Within r2SCAN-L, Mn6Bi2P (P-62m) (spins alternating (0001) planes) is found to have a density of states within about 0.2 eV of the Fermi energy of 0.913 states/eV per atom, a near-EF spin polarization of -27.25 % and a largest single-site spin moment (m_max) of 3.497 Bohr magnetons. CdCuCoCr (P4/nmm, tetragonal) was studied in PBEsol+DMFT, where its largest persistent d-electron local moment in the paramagnet equals 3.330 Bohr magnetons and its instantaneous d-shell moment (maximum over sites) equals 3.628 Bohr magnetons. GeBr2 (P63mc, hexagonal) was studied in EV93, where its electron effective mass m* equals 0.43 m_e. Sr4Li4AsPBi2 (P-6m2, hexagonal) was studied in optB88-vdW (remark: doubtful: it includes the strain energy of another functional's geometry), where its formation energy from the elements equals -1.03 eV atom⁻¹. Within v2-sregTM, AgMnS2 (P63/mmc) is found to have a density of states within about 0.2 eV of the Fermi energy of 0.391 states/eV per atom, a near-EF spin polarization of -61.85 % and a largest single-site spin moment (m_max) of 2.019 Bohr magnetons. Within MACE-MPA-0 (machine-learned potential), PbCdNa2O4 (P2/m, monoclinic) is found to have a formation energy from the elements of -1.39 eV atom⁻¹. Within PET-OMat-S (machine-learned potential), AlNb2V3 (P4/mmm, tetragonal) (remark: without LO-TO splitting) is found to have a highest optical phonon frequency at Γ of 316 cm-1. TaZr2TiN2 (Amm2) was studied in PET-OMat-S (machine-learned potential), where its wavenumber of the lowest-lying optical phonon at the Brillouin zone centre (negative if imaginary) equals -92.55 cm-1.